DFT results

Calculations on TlBiCu₂Cl₆ (thallium bismuth copper chloride) (R-3) with r²SCAN+rVV10 yield an energy above the convex hull of 68 meV/atom, an energy of cohesion of 3.05 eV per atom, a crystallographic density Dx of 4.47 g/cm^3 and a formation energy per atom including spin-orbit coupling of -0.886 eV per atom.
Calculations on Cs₂Y₂ZrS₆ (cesium yttrium zirconium sulfide) (C2/m) with HSE06 hybrid DFT yield a calculated band-gap energy of 2.83 eV.
With r2SCAN meta-GGA, we obtain for MnPt8Cu2 (C2/m) a D(EF) of 0.80 per eV per atom.
With r2SCAN meta-GGA, we obtain for intermetallic YAu₇Zn₅ (Imm2) a (ρλ)_max (worst transport axis) of 16.1 ×10⁻¹⁶ Ω m².
With r2SCAN meta-GGA, we obtain for AuGeS (Pmn2₁) an interband part of Im ε(ω) at a photon energy of 0.5 eV of 4.8, an interband part of Im ε(ω) at a photon energy of 0.75 eV of 14, an interband part of Im ε(ω) at a photon energy of 1 eV of 19, an interband part of Im ε(ω) at a photon energy of 1.25 eV of 16, an interband part of Im ε(ω) at a photon energy of 1.5 eV of 12 and an interband part of Im ε(ω) at a photon energy of 2 eV of 13.
With r²SCAN+rVV10, we obtain for Cs₆NbP₄ (cesium niobium phosphide) (P6₃mc) an atomic volume of 39.8 A^3/atom.
Calculations on Ca₂PdF₆ (calcium palladium fluoride) (P4₂/mnm) with r2SCAN meta-GGA yield a net magnetization of 0.00 μ_B/atom.
With r2SCAN meta-GGA, we obtain for Na2ZnSi2O6 (Fdd2) an average Bader charge of Na of 0.89 e, an average Bader charge of Zn of 1.33 e, an average Bader charge of Si of 3.32 e and an average Bader charge of O of -1.62 e.
With r²SCAN+rVV10, we obtain for Tl₂ScSbTe₄ (P2/m) an energy above the convex hull of 2 meV/atom, an energy of cohesion of 3.38 eV per atom, a crystallographic density Dx of 6.96 g/cm^3 and a formation energy per atom including spin-orbit coupling of -0.623 eV per atom.
Calculations on intermetallic TiRh₃Zn₂ (Cmmm) with r2SCAN meta-GGA yield a Ti 3d contribution to N(EF) in states per eV per Ti atom of 0.22, a Rh 4d contribution to N(EF) in states per eV per Rh atom of 0.30 and a Zn 3d contribution to N(EF) in states per eV per Zn atom of 0.009.
With r²SCAN shifted to the HSE06 gap, we obtain for BeInPO₄ (Pna2₁) a photon energy at which the direct absorption coefficient reaches 1 μm⁻¹ of 3.69 eV, a calculated onset–gap separation (E_onset − E_gap) of 0.49 eV, a photon energy at which the direct absorption coefficient reaches 10 μm⁻¹ of 3.78 eV, a linear absorption coefficient (direct transitions, 589 nm) of 0.00 per μm and a maximum theoretical PV efficiency for a 0.5-micrometer-thick absorber (direct absorption only) of 0.5 %.
With r2SCAN meta-GGA, we obtain for intermetallic La₇RuPt₄ (Cm) a shear modulus of 15.9 GPa, a modulus of elasticity in tension of 43.7 GPa, a Poisson coefficient of 0.37, a crystallographic density Dx of 8.81 g/cm^3, an incompressibility K of 57.2 GPa and an A^U of 1.3.